Simulation summary

formula	system	method	remark	result
ReCl₃ → ReCl₂ + Cl (gas phase)	-	B2GP-PLYP-D3(BJ)//ωB97X-D3(BJ)	not checked against measurements	0 K bond dissociation energy 3.33 eV
isolated neutral V–Au diatomic system	lowest state found, referenced to the free atoms	scalar-relativistic CCSD(T)	not checked against measurements	energy relative to the separated atoms at R = 0.35 Å 6750.7 eV; energy relative to the separated atoms at R = 0.4 Å 4605.9 eV; energy relative to the separated atoms at R = 0.45 Å 3235.4 eV; energy relative to the separated atoms at R = 0.5 Å 2340.0 eV; energy relative to the separated atoms at R = 0.6 Å 1293.6 eV; energy relative to the separated atoms at R = 0.7 Å 726.9 eV
non-crystalline Al₂O₃ with 7.2 surface OH groups per square nanometer	reaction C2H5S* + H2 → EtSH + H* at a full inhibitor layer of ethanethiol (bound by EtSH + OH* → C2H5S* + H2O; 4.5 per nm²), A = 1.11 nm² per cell	ωB97M-V//r2SCAN+rVV10	r2SCAN+rVV10 missed its lab check on layers' densities and losses; an approximate top, which may be no true saddle; one patch of a glass that a learned potential made; the slab has a lower form	ΔE‡ (from the adsorbed state) 1.71 eV; ΔE_TS (vs. separated reactants) 1.63 eV
α-cristobalite SiO2(101) with 4.9 single silanols per nm²	C atom (in C8H22HfN3; bonded to 3 H and C; one of 4 alike) of the adsorbed product of the step O-Hf(NEt2)3* + NH3 → O-Hf(NH2)(NEt2)2* + HNEt2 (earlier: Hf(NEt2)4 binds at O-H and loses NEt2 as HNEt2), coverage 0.61 per nm²	HSE06 ΔSCF on r2SCAN+rVV10 geometries	not checked against measurements; the product may have lower forms	core-level C 1s binding-energy shift (relative to C bonded to 3 H and C in gaseous Hf(NEt2)4) -0.05 eV